DFT results

* the gas-phase dissociative ionization e⁻ + EtCOMe → CH3CO⁺ + C2H5 + 2 e⁻, parent molecule: 2-butanone: r2SCAN-D4//ωB97X-D3(BJ) thermodynamic threshold energy at 0 K 10.29 eV
* F-loss channel forming VO⁻ in DEA to gaseous VOF: B2GP-PLYP-D3(BJ)//ωB97X-D3(BJ) (remark: not checked against measurements; spin-contaminated) thermodynamic threshold energy at 0 K 4.70 eV